ZnMgSe2 (space group No. 115), Cl at an interstitial site, ordered alloy by HSE06 -> shortest Cl–Mg bond length, q = -1 2.35 angstrom